Simulation summary

PBE gives TiC/HfO₂(2.2 nm)/SiO₂(0.4 nm) (cap plane: 1 Sc, O-plane vacancies: 3, contact-plane vacancies: 4, 2nd plane: 1 N + 2 O) an interface separation work (W_sep) of 8.14 J m⁻².
r2SCAN gives Pr4PtP3 (space group Pm-3m) a formation enthalpy of -1.5 eV atom⁻¹.
r2SCAN predicts that Pb₂Pt₂Ac (space group P2₁/m) has a magnetic moment of 0.0 μB/atom.
Our DFT code (PBEsol) gives Si: the Si(001) surface with 1 Br, 1 P and 1 Si added, structure 5d1860 an energy relative to the initial configuration of -0.97 eV.
Our DFT code (PBEsol) gives In2O3: In2O3 with 3 O removed, in charge state +2, structure 974b9d an energy relative to the initial configuration of 0.04 eV.
r2SCAN gives NiSmGe (space group P4/nmm) (remark: 4f moments left out) a magnetic moment of 0.0 μB/atom.
r2SCAN gives AlBaSiH (space group P3m1) a formation enthalpy of -0.5 eV atom⁻¹.
r2SCAN predicts that PbHg₄Pd₃Cs₂ (space group R3̄m) has a magnetic moment of 0.0 μB/atom.
r2SCAN+rVV10 with independent particles and HSE06's gap predicts that MgCs₃BrCl₄ (space group I4/mcm) (gap: HSE06, wavelength: 589, thickness: 500) has a variation of the optical absorption onset with polarisation of 0.01 eV, an optical absorption coefficient α at 589 nm of 0.00 per μm, a maximum theoretical power conversion efficiency (PCE) of a solar absorber layer 500 nm thick of 0.0 %, an ion-clamped dielectric constant within the independent-particle approximation (IPA) of 2.68 and an Abbe value of 46.3.
r2SCAN gives Na₉N₃Cl₈ (space group C2/m) a formation enthalpy of -1.7 eV atom⁻¹.
r2SCAN gives the (001) surface of IrPtSi (space group Pnma) an E_surf of 2.2 J m⁻².
HSE06 gives Be4TeSe3 (space group I-42m) a calculated E_g of 3.1 eV.
DD-r2SCANH with spin-orbit coupling predicts that ZnRaOSe (space group Cmcm) has a lowest direct band-to-band transition energy minus band gap in DD-r2SCANH of 0.00 eV.
VASP (PBE, half hole) predicts that the HO-Si(O)(O)-Si-NH₂ dimer structure at ε = +0.5% has an O 1s XPS peak shift of 0.81 eV and a shift in 2p binding energy of the Si atom on the left of 2.78 eV.
HSE06, with the vacuum from r2SCAN+rVV10 gives the (112̄0) GaBePTe surface (space group P3m1) an ionisation energy calculated with HSE06 of 5.43 eV and an electron affinity (EA) from the HSE06 hybrid functional of 3.54 eV.
r2SCAN gives TiNbPd8 (space group Amm2) a density of 10.96 g cm⁻³, a ΔE vs. competing phases of 7 meV/atom, an E_coh of 4.86 eV atom⁻¹ and a DOS at the Fermi level of 0.40 per eV per atom.